Simulation summary

1. CuAlTi2O6 (No. 146), -1% [1-100] uniaxial strain: rigid-ion Morse (force field) energy relative to the unstrained cell 0.786 meV/atom, uniaxial stress, positive in tension -2.695 GPa